Computed values

Q: What does r²SCAN+U give for V4HfO6 [Pnma]?
A: The ΔH_f is -2.6 eV/atom.

Task: estimate the DFT (r2SCAN) result for GaGe14Sb [F-43m].
Answer: ΔH_f 0.0 eV/atom

Task: estimate the DFT (r2SCAN) result for HfZrTi2Mn8 [P3m1].
Answer: ΔH_f -0.2 eV/atom

Q: What does r²SCAN+U give for WB2O5 [P21/c]?
A: The ΔH_f is -2.3 eV/atom.

Q: What does DFT (PBEsol) give for FeZrSc2 [Cmcm]?
A: The ΔH_f is -0.1 eV/atom.

Task: estimate the DFT (r2SCAN) result for Y2Pt3Si [P63/mmc].
Answer: ΔH_f -1.1 eV/atom

Q: What does r²SCAN+rVV10 give for Au2SbO3 [Pmmm]?
A: The ΔH_f is -0.6 eV/atom.

Task: estimate the DFT (r2SCAN) result for ilmenite-type SnTiO3.
Answer: ΔH_f -2.5 eV/atom